First-principles data

CaAg2 (space group Imma), (011) facet | r2SCAN meta-GGA | electron work function 3.01 eV
Mn5GeB2 (space group I4/mcm) | r2SCAN, with independent particles | 248 nm k value of the film 2.29 | index of refraction of the film at 248 nm 2.16